We ran scalar-relativistic r2SCAN on the isolated neutral Cl–Zn diatomic system (lowest electronic state found, spin-unrestricted) and found that its net number of unpaired spins (0.5 Å apart) is 1, its net number of unpaired spins (0.6 Å apart) is 1, its net number of unpaired spins (0.7 Å apart) is 1, its net number of unpaired spins (0.8 Å apart) is 1, its net number of unpaired spins (0.9 Å apart) is 1 and its net number of unpaired spins (1 Å apart) is 1.